AuZn2Al [I-4m2] was studied in HSE, where its lowest q = 0 optical phonon frequency ν_opt (minus sign if imaginary) equals 97.29 cm-1.
Pt5GaP [P4/mmm] was studied in r²SCAN (remark: without LO-TO splitting), where its highest-frequency Γ mode without LO–TO splitting equals 352 cm-1.
ScNbO4 [C2/m] was studied in r²SCAN, where its mean atomic volume equals 13.7 Å3/atom.
FrRbAg2Te2 [P-3m1] was studied in r2SCANh, where its calculated band gap equals 1.37 eV.
Within PBEsol+D3(BJ), MgZnCd5Te7 [Cm] (pressurized to 4 GPa) is found to have a calculated lowest direct bandgap of 1.219 eV.
Within r²SCAN, BeAg2SnS4 [I-42m] is found to have a lowest q = 0 optical phonon frequency ν_opt (minus sign if imaginary) of 49.89 cm-1.
Within BEEF-vdW, NbRuCo2 [P4/mmm] is found to have a lowest q = 0 optical phonon frequency ν_opt (minus sign if imaginary) of 156.2 cm-1.
BaGe2Te3 [P-3m1] was studied in DD-RSH-CAM, where its calculated band gap equals 1.39 eV.
Within LDA, Zn4SnS3Se2 [Imm2] is found to have a DOS within ~0.2 eV of E_F of 0.130 states/eV per atom.
LiRhSSe [R3m] was studied in PET-MAD-S 1.6 (machine-learned potential), where its ΔH_f equals -0.86 eV atom⁻¹.
InAlS3 [C2/m] was studied in r2SCAN+rVV10, where its mean atomic volume equals 23.2 Å3/atom.
Within HSE, CsLaSeTe [R3m] is found to have a calculated band gap of 2.40 eV.